DFT results

compound & space group & system & method & peak relaxation-time-normalized power factor at room temperature [×10¹⁰ W/(m K² s)] & peak relaxation-time-normalized power factor at 600 K [×10¹⁰ W/(m K² s)] & peak relaxation-time-normalized power factor at 900 K [×10¹⁰ W/(m K² s)] \\
\hline
scheelite-type calcium selenate & - & conduction electrons & HSE06 + spin-orbit coupling & 2.9 & 8.0 & 14 \\
GaAl3As4 & P-43m & electrons & r2SCAN + spin-orbit coupling & 7.9 & 29 & 59 \\